Computed values

formula	symmetry	system	method	surface energy [J/m²]
HfAu5Zn4	P4/mmm	(110) surface, 4.4 Å film	DFT-PBEsol	1.1
TaMo6	I4/mmm	(100) surface, 4.7 Å film	DFT-r2SCAN	3.5